DFT results

When PdCu5Zn6 in Cmmm, no. 65 is calculated with r2SCAN meta-GGA, the permittivity at 633 nm (ε1) is -16 and the permittivity at 633 nm (ε2) is 2.2.